Calculated properties

1. ordered Hf0.5Zr0.5O2 [P-1, No. 2], Sr atom occupying a Hf lattice site (Sr_Hf), alloy with ordered site occupancies: HSE06 distance between Sr and its nearest neighbor O in the 0 charge state 2.28 angstrom, displacement of Sr from the lattice site in charge state 0 0.18 angstrom, distance between Sr and its nearest neighbor O in the -2 charge state 2.27 angstrom, displacement of Sr from the lattice site in charge state -2 0.10 angstrom